Computed values

- tetragonal NiPt3 (#123): PBEsol 300 K current-weighted mean free path of conduction electrons 9.9 nm